Computed values

compound & space group & case & theory & remark & static dielectric constant & measured \\
\hline
Cs3Cu3As2 & R-3m & - & r2SCAN & - & 12 & - \\
rhombohedral CaBi$_{2}$ZrO$_{6}$ & R3 & under an applied pressure of 6 GPa & r2SCAN & - & 37 & - \\
tetragonal KGaS$_{2}$ & I4/mcm & - & PBEsol & - & 8 & - \\
wurtzite CdSe & P6$_{3}$mc & - & r2SCAN & doubtful & 10 & static permittivity = 9.7 \\
monoclinic B$_{5}$P$_{2}$AsBi$_{2}$ & C2 & under an applied pressure of 20 GPa & r2SCAN & - & 12 & - \\
orthorhombic ordered Ba$_{0.5}$Sr$_{0.5}$O$_{2}$ & Cmmm & - & r2SCAN+D4 & - & 18 & - \\
cubic CsRbTe & F$\bar{4}$3m & - & PBEsol & - & 6 & - \\
triclinic Ag$_{4}$Zn$_{2}$Si$_{2}$Se$_{3}$S$_{5}$ & P1 & under uniaxial strain of +3% in the [100] direction & PBEsol & doubtful & 10 & - \\
tetragonal Ba$_{2}$InO$_{3}$Cl & P4/nmm & - & r2SCAN+D3(BJ) & - & 18 & - \\
monoclinic B$_{3}$AsPSb & Cm & - & PBEsol & doubtful & 11 & - \\
rhombohedral FrScSe$_{2}$ & R$\bar{3}$m & at the lattice parameters of FrLuSe$_{2}$ & r2SCAN & - & 17 & - \\
LiNbO3-type ZnSnO3 & R3c & +2.25% uniaxial strain along [0001], other dimensions held & r2SCAN & - & 17 & - \\
KNa4CuO2Se & P4/mmm & -1.5% uniaxial strain along [001] & N12 & - & 9 & - \\
orthorhombic Ca$_{2}$SiS$_{4}$ & Ama2 & - & PBEsol & - & 12 & - \\
tetragonal Li$_{2}$MgGeTe$_{4}$ & I$\bar{4}$ & - & r2SCAN & - & 8 & - \\
antifluorite Li$_{2}$Te & - & - & PBEsol & - & 8 & - \\
cubic Lu$_{2}$Ge$_{2}$O$_{7}$ & Fd$\bar{3}$m & at the lattice parameters of Lu$_{2}$Si$_{2}$O$_{7}$ & r2SCAN & - & 13 & - \\
orthorhombic K$_{2}$Li$_{2}$SnTe$_{4}$ & Fmm2 & +3.6% biaxial strain in (001), no Poisson relaxation & r2SCAN & - & 11 & - \\
rhombohedral Ga$_{4}$AlBN$_{6}$ & R3 & - & PBEsol & - & 10 & - \\
InAlPSb & Pmc21 & - & PBEsol & doubtful & 14 & - \\
cubic Al$_{3}$BN$_{4}$ & P$\bar{4}$3m & +1% biaxial strain in (110), no Poisson relaxation & r2SCAN+D4 & - & 10 & - \\
orthorhombic Mg$_{2}$CdZnO$_{4}$ & Pmmm & - & r2SCAN & doubtful: two programs disagree under PBEsol & 21 & - \\
cubic MgTiRhTl & F$\bar{4}$3m & - & PBEsol & doubtful & 45 & - \\
Ag2CuTaTe4 & P-42m & P = 6 GPa & r2SCAN+D3(BJ)-ATM & - & 10 & - \\
orthorhombic Bi$_{2}$GeO$_{5}$ & Cmc2$_{1}$ & (100)-plane biaxial strain: +1.5% & r2SCAN & - & 32 & - \\
K2TlTaSe4 & I-42m & -2.4% biaxial strain in the (001) plane & PBEsol & - & 13 & - \\
rhombohedral SrBi$_{2}$SnO$_{6}$ & R3 & under an applied pressure of 4 GPa & r2SCAN+D3(BJ) & - & 35 & - \\
perovskite LaLuO$_{3}$ & - & [100] axis strained by +2%, remaining dimensions unchanged & PBEsol & - & 38 & unstrained LaLuO3 (perovskite, Pnma): static permittivity = 22 (single crystal) \\
trigonal SrAs$_{2}$O$_{6}$ & P$\bar{3}$1m & - & PBEsol & - & 10 & - \\
monoclinic Mg$_{2}$Zn$_{2}$CdS$_{2}$Te$_{3}$ & Cm & - & r2SCAN & - & 9 & - \\
BeZn3SeTeS2 & Pmm2 & - & r2SCAN+D3(BJ) & - & 9 & - \\
cubic Sr$_{2}$ScNbO$_{6}$ & Fm$\bar{3}$m & at the lattice parameters of Sr$_{2}$AlNbO$_{6}$ & r2SCAN & doubtful: two programs disagree under PBEsol & 52 & - \\